First-principles data

PBEsol predicts that CdMg3Ca2Ba2 in No. 35 (SL with (m, n) = (2, 2)) has a DOS within ~0.4 eV of EF of 0.878 states/eV per atom.